{"compound": "alpha-Al2O3", "system": "Cl(O)-O(i), charge 0, spin 1/2, about C1 symmetry, nucleus: O with 3 Al at 1.84 to 1.95 Å and 1 O at 1.86 Å, part of the defect and with the most spin", "method": "r²SCAN on HSE06 geometries", "remark": "this charge is never the stable one; in a test radical the isotropic part was over 25% off the all-electron value", "a_iso(¹⁷O) [MHz]": -89.0, "¹⁷O anisotropic hfi parameter (A∥ − a)/2 [MHz]": -84.3}
{"compound": "monoclinic HfO2", "space_group": "No. 14", "system": "Ba(Hf)-Nb(Hf), charge 0, spin 1/2, about C1 symmetry, nucleus: O with 1 O at 2.04 Å and 4 Hf at 2.13 to 2.77 Å, with the most spin", "method": "DD-PBE0 on HSE06 geometries", "remark": "this charge is never the stable one", "a_iso(¹⁷O) [MHz]": -79.3, "¹⁷O anisotropic hfi parameter (A∥ − a)/2 [MHz]": -86.9, "electric quadrupole interaction constant eQV_zz/h of O-17 [MHz]": -7.42, "net unpaired spin inside the atomic Voronoi polyhedron [electrons]": 0.527}
{"compound": "m-ZrO2", "system": "In(Zr), charge +1, spin 1, about C1 symmetry, nucleus: O with 3 Zr at 2.05 to 2.18 Å, 2.7 Å from the atom with the most spin", "method": "r²SCAN on HSE06 geometries", "remark": "a lower, rearranged state exists; in a test radical the isotropic part was over 25% off the all-electron value", "a_iso(¹⁷O) [MHz]": -8.37, "¹⁷O anisotropic hfi parameter (A∥ − a)/2 [MHz]": -8.15}